MnCo$_{2}$Ge (Fm-3m, no. 225) was studied in LAK, where its DOS near E$_{F}$ (about ±0.2 eV) equals 0.384 states/eV per atom, its mean Fermi velocity ⟨v$_{F}$⟩ equals 5.121 10⁵ m/s, its spin polarization P close to the Fermi level equals 30.81 % and its maximum spin magnetic moment on a single atom equals 3.319 μB. Experiment gives MnCo2Ge (Fm-3m) an ordered moment of 3.6 μB (L21, for Mn).
Within PBEsol, Ga2Al2N3Sb (Pm) is found to have a DOS near E$_{F}$ (about ±0.2 eV) of 0.103 states/eV per atom.